{"compound": "α-cristobalite SiO2(101) with a single-silanol density of 4.9 nm⁻²", "system": "band of the O-H stretch of weakly hydrogen-bonded OH bonded to Si (one mode per cell) at the reacting site after the step O-HfCl3* + H2Se → O-HfCl2(SeH)* + HCl (earlier: HfCl4 binds at O-H and loses Cl as HCl), 1.6 nm² cell", "method": "r2SCAN+rVV10", "remark": "the product may have lower forms", "d_avg of the bonds involved in the stretching mode [Å]": 0.980, "interatomic force constant along the bond axis, from the Cartesian Hessian [eV/Å²]": 40.0, "hydrogen-to-selenium distance in the hydrogen bond [Å]": 2.34}